Simulation summary

DFT-r2SCAN predicts that Fr2ScAgCl6 (Fm-3m, No. 225) has a Voigt-Reuss-Hill Poisson ratio ν_VRH of 0.332, a polycrystalline longitudinal sound velocity of 3.142 km s⁻¹, a vt (polycrystal) of 1.575 km s⁻¹ and a Debye characteristic temperature from elastic data of 170.9 K.
DFT-HSE06 predicts that beta-cristobalite silicon dioxide (I-42d, No. 122) (remark: doubtful: two programs disagree under PBEsol) has a Voigt-Reuss-Hill Poisson ratio ν_VRH of 0.058. When SiO2 (amorphous, vitreous) is measured, the Poisson's ratio is 0.17 (298 K).
DFT-PBEsol predicts that Ca2MgCoRh (C2/c, No. 15) has a Voigt-Reuss-Hill Poisson ratio ν_VRH of 0.322, a polycrystalline longitudinal sound velocity of 4.712 km s⁻¹, a vt (polycrystal) of 2.415 km s⁻¹ and a Debye characteristic temperature from elastic data of 294.0 K.
DFT-PBEsol gives Cs2ThI6 (Fm-3m) a Voigt-Reuss-Hill Poisson ratio ν_VRH of 0.287, a polycrystalline longitudinal sound velocity of 1.843 km s⁻¹, a vt (polycrystal) of 1.007 km s⁻¹ and a Debye characteristic temperature from elastic data of 92.84 K.
DFT-PBEsol gives rock-salt ScN (Fm-3m) a Voigt-Reuss-Hill Poisson ratio ν_VRH of 0.191, a polycrystalline longitudinal sound velocity of 9.982 km s⁻¹, a vt (polycrystal) of 6.167 km s⁻¹ and a Debye characteristic temperature from elastic data of 905.6 K. Experiment gives it a Debye temperature of 721 K.
DFT-PBEsol predicts that Zr3InB (Pm-3m, No. 221) has a Voigt-Reuss-Hill Poisson ratio ν_VRH of 0.224.
DFT-PBEsol predicts that FeCoPt2 (Pmmm, No. 47) has a Voigt-Reuss-Hill Poisson ratio ν_VRH of 0.303, a polycrystalline longitudinal sound velocity of 4.911 km s⁻¹, a vt (polycrystal) of 2.611 km s⁻¹ and a Debye characteristic temperature from elastic data of 367.6 K.
SevenNet-l3i5 (machine-learned potential) predicts that MgYCo4 (F-43m, No. 216) has a Voigt-Reuss-Hill Poisson ratio ν_VRH of 0.350, a polycrystalline longitudinal sound velocity of 4.815 km s⁻¹, a vt (polycrystal) of 2.313 km s⁻¹ and a Debye characteristic temperature from elastic data of 317.9 K.
DFT-PBEsol predicts that AuCu3-type YbPd3 has a Voigt-Reuss-Hill Poisson ratio ν_VRH of 0.341, a polycrystalline longitudinal sound velocity of 4.074 km s⁻¹, a vt (polycrystal) of 2.004 km s⁻¹ and a Debye characteristic temperature from elastic data of 263.2 K.
DFT-PBEsol gives platinum diselenide (PtSe2) (Pa-3, No. 205) a Voigt-Reuss-Hill Poisson ratio ν_VRH of 0.366, a polycrystalline longitudinal sound velocity of 4.218 km s⁻¹, a vt (polycrystal) of 1.938 km s⁻¹ and a Debye characteristic temperature from elastic data of 242.5 K.
DFT-r2SCAN predicts that TaRhNi4 (F-43m, No. 216) has a Voigt-Reuss-Hill Poisson ratio ν_VRH of 0.294, a polycrystalline longitudinal sound velocity of 5.935 km s⁻¹, a vt (polycrystal) of 3.204 km s⁻¹ and a Debye characteristic temperature from elastic data of 466.2 K.
r2SCAN+D3(BJ) gives HfZrSe4 (P2/m, No. 10) (remark: doubtful) a Voigt-Reuss-Hill Poisson ratio ν_VRH of 0.272.
DFT-PBEsol predicts that Ba2SnBiO6 (Fm-3m, No. 225) has a Voigt-Reuss-Hill Poisson ratio ν_VRH of 0.257, a polycrystalline longitudinal sound velocity of 5.587 km s⁻¹, a vt (polycrystal) of 3.195 km s⁻¹ and a Debye characteristic temperature from elastic data of 425.6 K.
DFT-PBEsol gives LaPdSi (P213, No. 198) a Voigt-Reuss-Hill Poisson ratio ν_VRH of 0.398.
DFT-PBEsol gives Ru2Ni3Pt5Pd2 (Imm2, No. 44) a Voigt-Reuss-Hill Poisson ratio ν_VRH of 0.326, a polycrystalline longitudinal sound velocity of 5.007 km s⁻¹, a vt (polycrystal) of 2.545 km s⁻¹ and a Debye characteristic temperature from elastic data of 355.9 K.
DFT-PBEsol gives YScAgCu (F-43m, No. 216) a Voigt-Reuss-Hill Poisson ratio ν_VRH of 0.340, a polycrystalline longitudinal sound velocity of 4.438 km s⁻¹, a vt (polycrystal) of 2.187 km s⁻¹ and a Debye characteristic temperature from elastic data of 269.9 K.